Simulation summary

formula, case, method, remark, result
Mo(110)/double-layer graphene coincidence interface containing Zr, "solute coverage of one atom per 1.12 nm², surface unit cells matched 16:22, relative rotation 6.2°, -0.1% and -2.6% strain on graphene", r2SCAN+rVV10, "not checked against measurements; an idealized interface, with no sites tried inside the graphene", solute segregation energy to the free Mo fracture surface relative to a substitutional site in bulk Mo (negative if bound) -1.14 eV
Ar at the Σ5 (001) twist grain boundary in bcc Mo, one solute atom per 0.99 nm², r2SCAN, not checked against measurements, "segregation energy to the free surface, referenced to a substitutional solute in bulk Mo, most favourable site on either fracture surface (negative favours segregation) -8.80 eV"
Hf segregant at the coincidence interface between Mo(110) and β-Si₃N₄(0001), "areal solute density 1/1.05 nm⁻², commensurate 15:2 surface cells, θ = 19.5°, ε(Si₃N₄) = 3.6%, 1.5%", r2SCAN, "not checked against measurements; an idealized interface, with no sites tried inside the Si3N4; the fracture surfaces are metastable; the parted face has a broken bond, near which the guest sits; includes a transfer of charge that parted faces wouldn't have", "surface segregation energy, substitutional solute in bulk Mo to the Si₃N₄ fracture surface, negative if bound -3.07 eV"
Hf at the Mo(110)/TiN(111) coincidence interface with N-terminated TiN, "areal solute density 1/0.98 nm⁻², commensurate 14:13 surface cells, θ = 0.8°, ε(TiN) = 0.2%, -2.7%", r2SCAN, "not checked against measurements; an idealized interface, with no sites tried inside the TiN; the fracture surfaces are metastable", "surface segregation energy, substitutional solute in bulk Mo to the TiN fracture surface, negative if bound -3.82 eV"